Simulation summary

Formula, Symmetry, Method, Result
cubic CdO₂, Pa3̄, WC, VRH shear modulus G 37.10 GPa; modulus of elasticity (Hill average) 101.4 GPa; C11 187.9 GPa; C12 95.20 GPa; C44 31.95 GPa; VRH Poisson's ratio 0.366
orthorhombic Al₃PAs₂, Imm2, MACE-MPA-0+D3(BJ) (machine-learned potential), "VRH shear modulus G 38.04 GPa; modulus of elasticity (Hill average) 100.6 GPa; VRH Poisson's ratio 0.322; HV (empirical estimate) 5.744 GPa; speed of sound (longitudinal, polycrystalline) 6.608 km/s; isotropic aggregate VS 3.386 km/s"